Simulation summary

an adlayer of IrCp on Ir(111) (1.03 nm² cell) was studied in rev-vdW-DF2 (remark: not checked against measurements), where its E_form per adsorbate (mean, 1.0 nm⁻², reference states Ir(s), CH4(g), H2(g)) equals 4.91 eV, its E_form per adsorbate (mean, 1.9 nm⁻², reference states Ir(s), CH4(g), H2(g)) equals 5.10 eV, its E_form per adsorbate (mean, 2.9 nm⁻², reference states Ir(s), CH4(g), H2(g)) equals 5.18 eV and its E_form per adsorbate (mean, 3.9 nm⁻², reference states Ir(s), CH4(g), H2(g)) equals 5.30 eV.
the 180° domain boundary on (31-40) in wurtzite CuI (an IDB* with a kink every 3½ cells, whose step moves those kinks, at -3% biaxial strain across the polar axis) was studied in r2SCAN meta-GGA (remark: not checked against measurements; a lower form on the path isn't counted), where its domain-wall energy equals -2.6 mJ/m² and its domain-wall motion barrier per unit wall area equals 43.4 mJ/m².
Within r2SCAN meta-GGA, a Zn atom (bonded to 4 O; 3.83 Å from the defect) at interstitial H (charge -1; as H on metal; nearest metals Ga at 1.6 Å, In at 2.6 Å, Zn at 2.7 Å, In at 3.4 Å and Ga at 3.6 Å) in low-density non-crystalline InGaZnO4 (mass density 4.75 g/cm³) (remark: not checked against measurements; a learned potential made the glass; usually not the lowest form at this charge; without the cell's charged background, about 0.2 eV higher per unit of positive charge; with the core hole its sign may differ) is found to have an initial-state Zn 1s core-level binding energy shift relative to the Zn average in the defect-free film of 0.19 eV and an initial-state Zn 1s core-level binding energy shift relative to the same atom in the defect-free structure of 0.00 eV.
SiF3I(ads) → SiF3(ads) + I(ads) on Si-terminated RhSi(011) (MnP type, axes b < a < c) was studied in harmonic transition-state theory on rev-vdW-DF2 (remark: this method missed its lab check on barriers), where its log10 of the forward rate constant in s⁻¹ at 200 °C equals 7.7, its log10 of the forward rate constant in s⁻¹ at 300 °C equals 8.5, its log10 of the forward rate constant in s⁻¹ at 400 °C equals 9.0, its 300 °C reverse rate constant per site at unit coverages, log10(k/s⁻¹) equals -3.3 and its log10 of the reactive sticking coefficient at 300 °C equals -4.0.